Calculated properties

TiGeF6 (R3); hybrid DFT (HSE06); computed least direct gap: 5.06 eV; computed band gap with spin-orbit coupling: 5.01 eV
CuAsSe (Pbcn); DFT (r2SCAN); bulk modulus: 68 GPa
CdCu2SiTeS3 (Cm), (010) slab; DFT (r2SCAN); surface energy: 0.48 J/m²
Co7GeF16 (Pm); r²SCAN+U; net moment: 0.12 μB per atom
Zn4Co4Nb (I4/mmm); DFT (r2SCAN); energy of formation: -0.04 eV per atom
CuIr2B (P-6m2); DFT (r2SCAN); volume: 11.9 Å³ per atom
gasparite-(La) (lanthanum orthoarsenate); hybrid DFT (HSE06); static permittivity: 13.2
SnPdLa (Pnma); DFT (r2SCAN); volume: 24.6 Å³ per atom
PbCdTeO6 (P-31c); hybrid DFT (HSE06); computed band gap: 0.60 eV
Al6Mg9Na8SiP16 (P1); DFT (r2SCAN); density: 2.17 g/cm³; cohesive energy: 3.37 eV/atom
LiCuIn2S4 (I-4), neutral In vacancy, In-rich; r²SCAN+rVV10; defect formation energy: 4.38 eV
OsErHoB6 (Pbam); r²SCAN+rVV10; energy of formation: -0.79 eV per atom
CaO2 (calcium dioxide) (I4/mcm), (112) slab; r²SCAN+rVV10; surface energy: 0.99 J/m²
lead-tin yellow type I (Pb2SnO4) (P42/mbc), (100) slab; DFT (r2SCAN); surface energy: 0.39 J/m²
A15 IrNb3, (111) slab; DFT (r2SCAN); work function: 3.81 eV
Ta16Ca7PoO48 (I-42m); r²SCANh; computed band gap: 1.56 eV
WFe7Sr8O24 (Pm-3m); r²SCAN+U; energy of formation: -2.37 eV per atom
Ru4WSc3 (R-3m); DFT (r2SCAN); net moment: 0.00 μB per atom
BeBa2O3 (C2/m); DFT (r2SCAN); electronic permittivity: 3.63; lowest optical vibration at Γ: -100 cm⁻¹; highest vibration at Γ, with the longitudinal shift: 1022 cm⁻¹
Sr11Ta3O18 (P321); DFT (r2SCAN); shear modulus: 51 GPa; Young's modulus: 130 GPa
LuHf2O4N (Cmcm), (110) surface; DFT (r2SCAN); surface energy: 1.12 J/m²
Co6Ge2B (Amm2); DFT (r2SCAN); largest atomic moment: 1.49 μB; magnetisation: 0.00 T; size of the spin polarisation at Fermi level: 0.00 %; lead of parallel spins over the best other order: -11 meV per magnetic atom
AlLaN2 (I-42d), (110) slab; DFT (r2SCAN); ionization potential: 3.30 eV
WTiO5 (C2); r²SCAN+U; bulk modulus: 145 GPa
Be8BPO6N4 (P21); r²SCAN+rVV10; energy of formation: -2.30 eV per atom
NbAlI8 (Cmcm); r²SCAN+rVV10; volume: 40.1 Å³ per atom
Sn3Ti2HfB2O9N2 (P312); hybrid DFT (HSE06); computed least direct gap: 2.89 eV; computed band gap with spin-orbit coupling: 2.50 eV
HfLu2O4S (R-3m); DFT (r2SCAN); shear modulus: 86 GPa; Young's modulus: 221 GPa
Ti2LuN2 (Immm), (103) slab; DFT (PBEsol); surface energy: 1.60 J/m²
GdMg11FeSi11O36 (P1); DFT (r2SCAN); volume: 10.8 Å³ per atom
EuCa3Se2S2 (I4/mmm); r²SCAN+rVV10 (remark: the magnetic order is undecided); largest atomic moment: 6.78 μB; magnetisation: 0.41 T; size of the spin polarisation at Fermi level: 92 %; lead of parallel spins over the best other order: 2 meV per magnetic atom
GaBeCuSe3 (Cc), (010) slab; r²SCAN+rVV10; surface energy: 0.60 J/m²